Simulation summary

## Ca2MgRh2Sn3 in Cm
r2SCAN results
volume: 22.1 A^3/atom